1. platinum dialuminide (PtAl<sub>2</sub>) (space group Fm-3m), Cl dopant on a Pt site: r²SCAN (remark: not checked against measurements) defect formation energy relative to the lowest-energy Cl site at the Pt-rich limit where a native defect becomes spontaneous 0.12 eV